Computed values

We ran HSE06 hybrid DFT on Cu₃AgCd₂Si₂S₄Te₄ in C2 and found that its mixing enthalpy with respect to Fmm2 Cu₂CdSiS₂Te₂ and Fmm2 Ag₂CdSiS₂Te₂ is 4.215 meV atom⁻¹. When substitutional In on the Ge site in perovskite ZnGeO₃ in Pnma (substituted fraction x = 1/8) is calculated with WC (remark: doubtful: it includes the strain energy of another functional's geometry), the energy of substitution is 2.3 eV. When a (0001)-oriented surface of Ti₂VMo₂ in R3̄m (13.5-Å-thick slab) is calculated with GAM, the computed electronic band gap is 0.0 eV. We ran MS-B86bl on the (100) surface of CoIn5 in I4/mcm (3.5 Å film) (remark: doubtful: it includes the strain energy of another functional's geometry) and found that its γ_surf is 0.6 J m-2. We ran HSE06 hybrid DFT on a (001)-oriented surface of LaFeF₆ in Fm3̄m (8.5-Å-thick slab) and found that its avg. NN distance rNN is 1.971 Å, its z_max − z_min of the slab's atomic positions is 8.279 Å and its min. internuclear distance is 1.776 Å. We ran r²SCAN+D3(BJ)-ATM on a (100)-oriented surface of Rb₂PdSSe in Cmc2₁ (3.7-Å-thick slab) and found that its γ_surf is 0.6 J m-2. When a (110)-oriented surface of Ti₂CrIr in Fm3̄m (6.4-Å-thick slab) is calculated with DFT (PBEsol), the vacuum work function is 4.6 eV. We ran DFT-LDA on a neutral Ca-on-Zr antisite in CaZrIr2 in P4/mmm (32-atom cell, from the pure elements) (remark: doubtful: it includes the strain energy of another functional's geometry) and found that its ΔEf is 2.1 eV.